a 5-atom Ag cluster on Mo(110), with half a layer of O in threefold hollows (2×1), lowest form found, unreacted with the surface by RPBE (remark: the same calculation in r2SCAN+rVV10 missed its lab check; a larger cell may hold a lower, longer shape; rests on an intact structure that is metastable against reacting with the surface; a cluster changed between flat and heaped in this method; the flat form isn't level) => energy to split into adsorbed clusters of 3 and 2 atoms -0.07 eV
a 5-atom Sb cluster on Ru(0001), with a quarter layer of O in hcp hollows (2×2), lowest form found, unreacted with the surface by r2SCAN+rVV10 (remark: this method missed its lab check; rests on an intact structure that is metastable against reacting with the surface; the slab's magnetism may be an artefact) => energy to split into adsorbed clusters of 3 and 2 atoms -0.84 eV
a 5-atom Al cluster on hydroxylated monoclinic HfO2(-111), with 2.3 terminal OH and 2.3 bridging OH per nm², lowest form found, unreacted with the surface by PBEsol (remark: the same calculation in r2SCAN+rVV10 missed its lab check; rests on an intact structure that is metastable against reacting with the surface) => energy to split into adsorbed clusters of 3 and 2 atoms 1.38 eV